Calculated properties

Cl6 Mn1 Ti1, nanosheet, -1.2% in-plane biaxial strain by GGA-PBE -> largest local magnetic moment (spin contribution) 4.323 μ_B
C1 N3 Nb4 (space group Cmmm) by r²SCAN -> largest Nb–ligand distance in the first coordination shell 2.296 Å